Computed values

crystal & symmetry & case & theory & tensile surface stress τ averaged over in-plane directions [N/m] \\
\hline
AgAsNa2(110) slab & Cmcm, No. 63 & Na-terminated, with As beneath & r2SCAN & 0.3 \\
CdTe2Zn(010) slab & Cm, No. 8 & CdTe2Zn-terminated, with CdTe2Zn beneath & r²SCAN+rVV10 & 0.3 \\
Ni3Pd2(01-12) slab & R-3m, No. 166 & terminated by half a plane of Ni, with Ni and Pd beneath & r2SCAN & 1.8 \\
V6Si5 & Ibam & (110) surface, ending in Si over Si and Si & r2SCAN & 3.2 \\
Si2Sr(210) slab & P4332, No. 212 & Si-terminated, with Si and Si beneath & r2SCAN & 1.1 \\
LiO2Yb(103) slab & I41/amd, No. 141 & Li-terminated, with O and O beneath & r2SCAN & 0.4 \\
Ni2ZrSb & P63/mmc & (0001) surface, ending in half a plane of Sb over Ni & r2SCAN & 1.5 \\
C14 Laves phase Cu3Mg2Si(10-10) slab & - & Mg2Cu-terminated, with 2 Cu beneath & r2SCAN & 1.5 \\
β-Mo8O23(010) slab & - & terminated by half a plane of O, with 4 Mo beneath & r²SCAN+U & 1.3 \\
B2Co2La(101) slab & I4/mmm, No. 139 & B-terminated, with Co beneath & r2SCAN & 0.8 \\
GeNiTi(001) slab & Pnma, No. 62 & Ni-terminated, with Ge beneath & r2SCAN & 2.1 \\
As4Ta5(100) slab & I4/m, No. 87 & As-terminated, with Ta beneath & r2SCAN & -0.1 \\